Computed values

When HCOOH* + Cl* → HCOO* + HCl* on Mo(110) (5.3 Cl/nm² precoverage) (A = 1.12 nm²) is calculated with r2SCAN+rVV10//rev-vdW-DF2 (remark: the same calculation in rev-vdW-DF2 missed its lab check on clean surfaces' barriers; an adsorbed state may be short-lived; the layer rearranges into a higher form than its reference, and a lower one may exist; only an estimate, as no saddle converged), the reverse activation barrier from the separately adsorbed products is 0.27 eV.